Computed values

At the r2SCAN level, cubic intermetallic TiMo2 [Fd-3m] (using the ZrMo2 cell parameters) shows an electronic DOS in a window of about ±0.2 eV centered on the Fermi energy of 0.555 states/eV per atom.
According to PBEsol, orthorhombic intermetallic Fe2CoAl2Ga2 [Fmmm] ((001) in-plane biaxial strain of -4.5%, no out-of-plane cell relaxation) has an electronic DOS in a window of about ±0.2 eV centered on the Fermi energy of 0.459 states/eV per atom, a strain energy E_s of 81.88 meV atom⁻¹ and a mean in-plane stress (negative in compression) of -24.98 GPa.
At the HSE06 level, hexagonal intermetallic InBi [P-6m2] (uniaxial strain ε = +2% along [0001]) (remark: doubtful: it relaxed to a cell whose proportions differ from the given one's by over 8%) shows an electronic DOS in a window of about ±0.2 eV centered on the Fermi energy of 0.447 states/eV per atom, a mean Fermi speed of 12.01 10⁵ m/s, a strain energy E_s of 3.508 meV atom⁻¹ and a uniaxial stress (tension positive) of 1.516 GPa.
At the OFR2 level, In3S4 [P-43m] shows an electronic DOS in a window of about ±0.2 eV centered on the Fermi energy of 0.336 states/eV per atom and an energy relative to the Fd-3m phase of 72.31 meV atom⁻¹.